crystal  case  functional  remark  point-defect segregation energy from bulk CoSi (negative if exothermic) [eV]
diffusion of the interstitial O along the coincidence interface of B20 CoSi(001) with Ti-terminated TiN(111)  matched at 6:15 surface cells, rotated by 0°, TiN strained by 1.5% and -2.4%  GGA-PBEsol  the same calculation in r2SCAN missed its lab check; an idealized interface; not relaxed in its magnetic state; the interface was relaxed in a higher electronic state  -3.98